Calculated properties

In2MgSc3 in P4/mmm, No. 123; DFT-LDA; density of states within about 0.2 eV of the Fermi energy 0.798 states/eV per atom